Simulation summary

We ran r2SCAN+rVV10//rev-vdW-DF2 on the reaction SiHCl3* → SiHCl2* + Cl* on Ni-terminated δ-Ni2Si(100) (axes b < a < c) precovered with 5.7 CO per nm² (supercell area of 1.05 nm²) (remark: the same calculation in rev-vdW-DF2 missed its lab check on clean surfaces' barriers; the saddle has no imaginary mode on a rigid slab; the layer rearranges into a higher form than its reference, and a lower one may exist; the barrier may be too low, as DFT didn't follow the whole path) and found that its transition-state energy relative to the gas-phase reactant is -0.32 eV and its ΔΔE_TS (covered − clean, each vs. gas phase) is 1.21 eV. We ran PBEsol ΔSCF on r2SCAN+rVV10 geometries on a C atom (in C3H8AlO2; bonded to H, O and 2 C) of the adsorbed product of the step O-AlMe(OiPr)* + H2O → O-Al(OH)(OiPr)* + CH4 (earlier: AlMe2(OiPr) monomer binds at O-H and loses Me as CH4) on hydroxylated α-Al2O3(0001), with 15.3 bridging OH per nm² (coverage 0.73 per nm²) (remark: not checked against measurements; the product may have lower forms) and found that its C 1s core-level shift with respect to C bound to H, O and 2 C in gas-phase dimethylaluminum isopropoxide is -1.59 eV.